Calculated properties

compound & symmetry & case & theory & remark & result \\
\hline
monoclinic hafnium oxide & P2$_1$/c & substitutional Ir impurity at the Hf site, under the most favourable growth conditions for the dopant, Δμ_Ir = -0.66 eV and Δμ_Hf = -9.21 eV relative to the elemental phases & r²SCAN with HSE06 band edges & not checked against measurements & formation energy E$_f$ of the defect with charge -3 for a Fermi level at the top of the valence band 13.07 eV; formation energy ΔE$_f$ with the Fermi level at the center of the bandgap 1.74 eV \\
hexagonal germanium dioxide & - & interstitial H complexed with the O vacancy, charge 0, spin 1/2, about C1 symmetry, nucleus: Ge with 3 O at 1.78 to 2.17 Å, 2.78 Å from the atom with the most spin & r²SCAN on HSE06 geometries & this charge is never the stable one & C$_Q$(⁷³Ge) -98.7 MHz; site spin magnetisation (Voronoi-cell integration) 0.206 electrons \\
a Si dangling bond (backed by two Si and one O) near the interface of SiO2 on Si(001) under 1.5% biaxial tension & - & 0.7 Å into the Si from interface 2, total charge 0, reaction: Si• + H2 → Si-H + H & HSE06 & one path at one site in one model; the released atom ends up bonded, not free; this method missed its lab check & forward reaction barrier 0.52 eV \\
H at the coincidence interface of Ir(111) with two sheets of graphene & - & one solute per 0.83 nm² of interface, 13:16 surface-cell match, rotation angle 13.9°, graphene under -0.5% and -0.5% in-plane strain & rev-vdW-DF2 & the same calculation in r2SCAN missed its lab check; an idealized interface, with no sites tried inside the graphene & free-surface minus interface segregation energy per solute atom (Rice-Wang, negative = embrittling), with the solute on the Ir fracture surface -0.15 eV \\
CH$_2$CHCH$_2$ on the Si-terminated PtSi(011) surface (axes b < a < c) & - & - & rev-vdW-DF2 & - & minimum bond length from adsorbed-species carbon to surface silicon 1.90 Å; minimum bond length from adsorbed-species carbon to surface platinum 2.35 Å; length of the longest C-H bond within the adsorbed species 1.10 Å; C-C bond length of the adsorbed species 1.52 Å \\
TiN(100) (clean surface) & - & reaction [C4H10N]* + MoO2Cl2 → Cl* + [C4H10N]MoO2Cl* at a full inhibitor layer of butylamine (bound by BuNH2 → C4H10N* + ½ H2; 5.6 per nm²), 1.78 nm² supercell & r²SCAN+rVV10 & not checked against measurements; from a constrained structure, not a true saddle; the top may be a constrained point on the way into the layer & TS energy relative to separated reactants -0.50 eV \\
a shorted capacitor of tetragonal (P4mm) PbTiO3 (001) between SrO-ended SrRuO3(001) electrodes & - & 17 cation planes thick, ending in TiO2, cubic perovskite SrRuO3 strained to fit the film, abrupt single-domain model, with Zr in place of all the outermost cations at its top interface & r²SCAN+rVV10 & not checked against measurements; carriers spilled into the film in r2SCAN+rVV10, so barriers and fields reflect a pinned band edge, not the interface & top-electrode bias that makes the up and down polarization states degenerate, to first order -0.33 V \\
C at the coincidence interface of Cu(111) with Ta-terminated trigonal Ta2N(0001) & - & one solute atom per 0.72 nm², matched at 13:9 surface cells, rotated by 13.9°, Ta2N strained by -1.2% and -1.2% & PBEsol & the same calculation in r2SCAN missed its lab check; an idealized interface, with no sites tried inside the Ta2N; the conductor would break within itself first & free-surface minus interface segregation energy per solute atom (Rice-Wang, negative = embrittling), with the solute on the Cu fracture surface 1.61 eV \\
H/Si$_{0.5}$Ge$_{0.5}$(100)-(2×1) with 1 H on every dimer atom & - & reaction Si-H* + TiCl4 → Si-TiCl3* + HCl (ligand exchange on a hydrogen-ended surface), 1.22 nm² surface cell & transition-state theory on HSE06-D3(BJ)//r²SCAN+rVV10 with a CCSD(T) cluster correction & not checked against measurements; one random arrangement of the alloy & log k (base 10, s⁻¹) referenced to the adsorbed state, T = 300 °C -1.0; log k (base 10, s⁻¹) referenced to the adsorbed state, T = 400 °C 1.0 \\
the gas-phase silylation Nb((CH3)3CN)(N(CH3)2)3 + Si2H6 → Nb((CH3)3CN)(N(CH3)2)2(SiH3) + SiH3N(CH3)2 & - & - & ωB97X-D3(BJ) & - & newly formed Nb–Si bond distance in product 1 2.62 Å; MBO(Nb–Si) for the new bond in the first product 0.87; charge on Nb in the first product from Hirshfeld population analysis 0.67 e; length of the newly formed Si–N bond in the second product 1.72 Å; Mayer bond order of the new Si-N bond in the second product 1.11; Hirshfeld charge on Si in the second product 0.34 e \\
amorphous InGaZnO$_4$ (a-InGaZnO$_4$) & - & Zn atom (bonded to 4 O; 3.46 Å from the defect) at an O vacancy (charge +2; the missing O was bonded to 1 In and 2 Ga; nearest metals In at 2.1 Å, Ga at 2.6 Å, Ga at 2.7 Å, Ga at 2.8 Å and Zn at 3.0 Å) & LAK on r²SCAN geometries & such values missed their lab check; a learned potential made the glass; includes a lasting rearrangement of the glass & ⁶⁷Zn quadrupole coupling constant (C_Q) 32.2 MHz \\
an O vacancy near the interface of amorphous Al2O3 on amorphous In3GaZn2O8 & - & 5.2 Å into the amorphous Al2O3 from interface 2, at a site bonded to 3 Al & HSE06 & one site in one model; one charge is only metastable; the defect moves or rebonds away from this site; a lower structure may be missing; this method missed its lab check & thermodynamic charge-state transition energy (+2/+1) measured from the valence band top of amorphous In$_3$GaZn$_2$O$_8$ 5.34 eV; CTL (+2/+1) depth below the a-In$_3$GaZn$_2$O$_8$ CBM -3.07 eV; thermodynamic charge-state transition energy (+2/+1) measured from the valence band top of amorphous Al$_2$O$_3$ 5.59 eV; CTL (+2/+1) depth below the a-Al$_2$O$_3$ CBM -0.15 eV; thermodynamic charge-state transition energy (+2/0) measured from the valence band top of amorphous In$_3$GaZn$_2$O$_8$ 4.08 eV; CTL (+2/0) depth below the a-In$_3$GaZn$_2$O$_8$ CBM -1.81 eV \\
otherwise H-passivated Si(001)-2×1 surface & - & reaction SiH2CH3* + H* → SiH2* + CH4(g) (elimination from an adsorbed fragment; the group's CH3 leaves with the other site's H) at neighbouring atoms of two dimers in one row (Si-SiH2CH3 and Si-H), 2.36 nm² surface cell & RPBE//r²SCAN+rVV10 & not checked against measurements; the path's product lies well above the lowest & E$_a$,rev (from adsorbed products) 0.69 eV \\
gas-phase dissociative attachment (e + Ir(CO)$_2$ → CO + Ir(CO)⁻) & - & - & B2GP-PLYP-D3(BJ)//ωB97X-D3(BJ) & not checked against measurements; includes a large, rough spin-orbit shift & thermochemical reaction threshold ΔE(0 K) 0.61 eV \\
isolated slab with 3 metal-atom layers built from bulk Fm-3m ZrO$_2$ in the (111) orientation & - & clean slab with symmetry constraints & r²SCAN+rVV10 & not checked against measurements; keeps its phase only while its symmetry is held; the k-mesh can miss a band edge & E$_{vac}$ − E$_{VBM}$ averaged over both surfaces 7.20 eV; electron affinity averaged over both surfaces 3.04 eV; computed VBM–CBM gap (counting any surface states) 4.16 eV \\
single gas-phase pair of neutral V and Ir atoms & - & lowest-lying state found, classical elastic scattering, repulsive part of the interaction, vs. relative kinetic energy & scalar-relativistic PBE0 & not checked against measurements & momentum-transfer cross section at 100 eV 3.96 Å²; momentum-transfer cross section at 300 eV 2.64 Å²; momentum-transfer cross section at 1000 eV 1.54 Å²; momentum-transfer cross section at 3000 eV 0.838 Å² \\
magnesium substituting for indium together with added hydrogen near the amorphous HfO$_2$/amorphous In$_2$O$_3$ interface & - & 3.0 Å into the a-In$_2$O$_3$ from interface 1 & HSE06 & one site in one model; not checked against measurements & binding energy of H relative to a free H atom (positive if bound), charge state 0 before and after binding 5.35 eV; hydrogen binding energy (positive when bound, relative to the free atom) for E$_F$ at the bottom of the conduction band of amorphous In$_2$O$_3$ 4.14 eV \\
water-induced Ge–Si bond scission in aqueous GeH(OH)$_2$-SiH$_3$ (a molecular model of SiGe) & - & direct reaction in pure water with 3 more waters included explicitly, no intermediate adduct & DLPNO-CCSD(T)/CBS//B3LYP-D4 plus ωB97M-V/SMD solvation & this method missed its lab check; the change with temperature is unreliable; ωB97M-V's barriers for Ge and SiGe are far above those from measured etch rates & log10 of the reaction rate per bond in 1/s from the Eyring equation for pure water at 80 °C -15.2; log10 of the reaction rate per bond in 1/s from the Eyring equation for pure water at 160 °C -11.7 \\
amorphous multicomponent oxide with In, Ga and Zn cations in a mole ratio of 5:1:6 & - & Zn atom (bonded to 5 O at 1.95 to 2.30 Å), quenched structure 2, no defects & r²SCAN with semicore states & such values missed their lab check; a learned potential made the glass & ⁶⁷Zn quadrupole coupling constant (C_Q) -15.3 MHz \\
amorphous multicomponent oxide with In, Ga and Zn cations in a mole ratio of 5:1:3 & - & O atom (bonded to 3 In; 3.19 Å from the defect) at interstitial H (charge -1; as a hydroxyl; nearest metals Zn at 2.4 Å, Ga at 2.5 Å, In at 2.6 Å, In at 2.7 Å and In at 2.8 Å) & r2SCAN & such values missed their lab check; a learned potential made the glass; metals trap two of the electrons, and in HSE06 such forms are almost never as stable as charge +1 & NQCC C_Q for ¹⁷O 5.39 MHz; asymmetry parameter η of the electric field gradient tensor 0.58 \\
amorphous multicomponent oxide with In, Ga and Zn cations in a mole ratio of 2:2:1 & - & O atom (bonded to 2 In, 1 Ga and 1 Zn; 2.77 Å from the defect) at interstitial H (charge -1; as H on metal; nearest metals In at 1.7 Å, Ga at 2.5 Å, Ga at 2.6 Å, Zn at 3.2 Å and Ga at 3.3 Å) & HSE06 on r²SCAN geometries & such values missed their lab check; a learned potential made the glass; usually not the lowest form at this charge; includes a lasting rearrangement of the glass & NQCC C_Q for ¹⁷O 6.53 MHz \\
pristine Ru(0001) & - & reaction [I]* + HfCl4 → Cl* + [I]HfCl3 at a full inhibitor layer of iodoethane (bound by EtI → C2H4* + I* + ½ H2; 2.5 per nm²), 1.57 nm² surface unit cell, gas-phase pressure of 10 Pa & transition-state theory on r²SCAN+rVV10 & not checked against measurements; no saddle was found; the products lie above the transition state; with estimated vibrations & log10 of the site-normalized net reaction rate in s⁻¹ at 150 °C, with competing channels neglected -12.2; log10 of the site-normalized net reaction rate in s⁻¹ at 250 °C, with competing channels neglected -9.0; log10 of the site-normalized net reaction rate in s⁻¹ at 350 °C, with competing channels neglected -6.8 \\
H$_2$O/Pt(111), clean surface & - & intact molecule, surface coverage 0.94 nm^-2 & r²SCAN+rVV10 & - & net Bader charge of the adsorbate 0.10 e; ΔΦ -0.53 eV \\
interstitial O at the Σ5 (310)[001] symmetric tilt grain boundary in CsCl-type RuAl & - & 1.18 solute atoms per nm² & r2SCAN & not checked against measurements & segregation energy from the same sort of site in bulk RuAl (negative if bound) at the most stable site -1.70 eV \\
addition reaction MoO$_2$Cl$_2$ + Si$_2$H$_6$ → Mo(SiH$_3$O)$_2$Cl$_2$ in the gas phase & - & - & ωB97X-D3(BJ) & - & Mo Hirshfeld charge (first reactant) 0.89 e; reacting Si–Si bond distance in reactant 2 2.33 Å; Si-Si Mayer bond order (reacting bond, second reactant) 0.95; partial atomic charge (Hirshfeld) on the reacting silicon of the second reactant 0.2 e \\
Co(0001) with 1.2 Br per nm² on its terrace & - & etch step *Co + *Br → CoBr(g) (the Co is an adatom, and takes Br from the terrace), 0.84 nm² cell & r²SCAN+rVV10 & not checked against measurements; the open-shell product is less sure; the product is barely a minimum & E$_{des}$(product) 3.88 eV \\
Ge(110) surface with all other sites capped by H & - & band of the antisymmetric deformation of GeH3 bonded to Ge (2 modes per cell) at the reacting site after the step GeH4(g) → GeH3* + H* (at two bonded surface atoms (bare Ge and bare Ge)), cell area 1.4 nm² & rev-vdW-DF2 & not checked against measurements; the product may have lower forms & IR band intensity per simulation cell (electric field along the surface normal) 3.0 km/mol \\
the gas-phase dissociative ionization e⁻ + BH2(NMe2) → BH2⁺ + NMe2 + 2 e⁻ & - & - & PBE0-D3(BJ)//ωB97X-D3(BJ) & not checked against measurements & thermochemical reaction threshold ΔE(0 K) 13.94 eV \\
gaseous TaF4(OtBu) & - & name: (tert-butoxo)tetrafluorotantalum & PBE0-D3(BJ)//ωB97X-D3(BJ) & not checked against measurements & vertical ionisation energy (VIE) 11.34 eV; adiabatic IE with rearrangement upon ionization 9.52 eV; adiabatic electron affinity 0.60 eV; E(neutral) − E(anion) at the anion's equilibrium geometry 1.87 eV \\
amorphous SiO$_2$ (OH/Si = 1/6, modeled as Si$_{36}$O$_{75}$H$_6$) & - & reaction Si-O + HCl → Si-Cl + H-O of one molecule with one Si-O bond, local geometry of one site selected for a low transition state: Si–O 1.61 Å, Si–O–Si 140°, 4 O nearest neighbours at the attacked Si, 2 Si at the leaving O & r²SCAN+rVV10 & the glass is a bond-switching model & change in zero-point energy on forming the prereaction complex from the gas-phase molecule and the empty glass 0.04 eV; ZPE correction to the reaction energy (from the gas-phase molecule and pristine glass) 0.13 eV \\
wurtzite AlN with Cr on 8.33% of the cation sites & - & stress-free, one quasi-random Al44Cr4N48 cell, uniform polarization reversal through the layered hexagonal structure & PBEsol & not checked against measurements; an electronic state is unsure & energy barrier for polarization reversal 137.1 meV per formula unit; ΔE between final and initial polarization states, E$_{final}$ − E$_{initial}$, with dopants kept on their original sites -0.2 meV per formula unit \\
amorphous Al2O3 with 7.2 OH per nm² & - & reaction O-[C3H9Si]* + Mo(NtBu)2(NMe2)2 → O-Mo(NtBu)2(NMe2)* + [C3H9Si]NMe2 (Mo(NtBu)2(NMe2)2 = bis(tert-butylimido)bis(dimethylamido)molybdenum) at a full inhibitor layer of (dimethylamino)trimethylsilane (bound by SiMe3(NMe2) + H* → SiC3H9* + C2H7N; 2.7 per nm²), 1.11 nm² cell, gas at 10 Pa & transition-state theory on ωB97M-V//r²SCAN+rVV10 & not checked against measurements; crowded by its periodic images; one patch of a glass that a learned potential made; the slab has a lower form; with estimated vibrations & log10 of the site-normalized net reaction rate in s⁻¹ at 150 °C, with competing channels neglected -19.4; log10 of the site-normalized net reaction rate in s⁻¹ at 250 °C, with competing channels neglected -16.8; log10 of the site-normalized net reaction rate in s⁻¹ at 350 °C, with competing channels neglected -15.0 \\